formula; symmetry; system; functional; volume [A^3/atom]
HfZr3S8; No. 121; at 0.5 GPa; PBEsol; 20